Calculated properties

Within DFT (PBEsol), the band of the rock of CH3 bonded to two Al (mixed with the Si-O stretch of OH bonded to Al and Si; the higher in wavenumber of 2 such; one mode per cell) at the reacting site after the step O-SiMe3* + Al2Me6 → O-Al2Me5* + SiMe4 (earlier: SiMe3(NMe2) binds at O-H and loses NMe2 as HNMe2) on α-cristobalite SiO2(101) slab bearing 4.9 single silanols (≡Si-OH) per square nanometer of surface (computational cell 1.6 nm² in area) (remark: not checked against measurements; the product may have lower forms; rough, from few k-points) is found to have an integrated IR absorption intensity per cell, summed over both in-plane polarisations of 59 km/mol.